When the etch step (*Si)3Si• + PF5(g) → (*Si)3SiF + PF4(g) (the dangling bond taking F from PF5) on H-terminated Si(111) (one H per surface Si atom) (1.15 nm² supercell) is calculated with r²SCAN+rVV10 (remark: its k-points omit Γ, so the gap may be too wide), the lowest unoccupied orbital energy ε_LUMO of the slab relative to E_vac (post-step, any volatile product removed) is -3.83 eV.